## indium gallium oxide (amorphous, 1 In per 2 Ga), O atom (neighbours Ga at 1.91 Å (which has 4 O), Ga at 1.91 Å (5 O), In at 2.12 Å (6 O), In at 2.58 Å (6 O)), defect-free, quenched sample 4, 1 eV broadening, energy scale calibrated to ZnO's measured peak
r²SCAN with half a core hole results
remark: not checked against measurements; a learned potential made the glass
σ_peak (O K-edge absorption, 1st of 3 peaks): 0.96 Mb
cross section at the 2nd of 3 maxima in the O K-edge NEXAFS: 1.16 Mb
oxygen K-edge X-ray absorption cross section at peak 3 of 3: 1.07 Mb

## indium gallium oxide (amorphous, 1 In per 5 Ga), O atom (neighbours Ga at 1.83 Å (which has 4 O), Ga at 1.86 Å (4 O), In at 2.07 Å (5 O)), defect-free, quenched sample 6, 1 eV broadening, energy scale calibrated to ZnO's measured peak
r²SCAN with a full core hole results
remark: not checked against measurements; a learned potential made the glass
σ_peak (O K-edge absorption, 1st of 4 peaks): 1.12 Mb
cross section at the 2nd of 4 maxima in the O K-edge NEXAFS: 0.96 Mb
oxygen K-edge X-ray absorption cross section at peak 3 of 4: 0.67 Mb
photoabsorption cross-section σ at O K-edge peak 4 of 4: 0.40 Mb

## amorphous In-Ga-Zn-O (In:Ga:Zn = 1:4:1), O atom (neighbours Ga at 1.80 Å (which has 4 O), Zn at 1.91 Å (4 O), In at 2.39 Å (5 O)), defect-free, quenched sample 8, 1 eV broadening, energy scale calibrated to ZnO's measured peak
LAK with a full core hole on r²SCAN geometries results
remark: not checked against measurements; a learned potential made the glass
σ_peak (O K-edge absorption, 1st of 5 peaks): 0.93 Mb
cross section at the 2nd of 5 maxima in the O K-edge NEXAFS: 0.91 Mb
oxygen K-edge X-ray absorption cross section at peak 3 of 5: 0.64 Mb
photoabsorption cross-section σ at O K-edge peak 4 of 5: 0.44 Mb
photoabsorption cross-section σ at O K-edge peak 5 of 5: 0.43 Mb

## InGaZnO4 (amorphous, low density, 5.53 g/cm³), O atom (neighbours Ga at 1.82 Å (which has 4 O), Zn at 1.95 Å (4 O), Ga at 1.96 Å (3 O); 3.04 Å from the defect) at an O vacancy (charge 0; the missing O was bonded to 1 In and 2 Ga; nearest metals Ga at 1.5 Å, In at 1.7 Å, Ga at 2.5 Å, Zn at 3.3 Å and In at 3.4 Å), 1 eV broadening, energy scale calibrated to ZnO's measured peak
r²SCAN with a full core hole results
remark: not checked against measurements; a learned potential made the glass
σ_peak (O K-edge absorption, 1st of 3 peaks): 1.11 Mb
cross section at the 2nd of 3 maxima in the O K-edge NEXAFS: 0.51 Mb
oxygen K-edge X-ray absorption cross section at peak 3 of 3: 0.50 Mb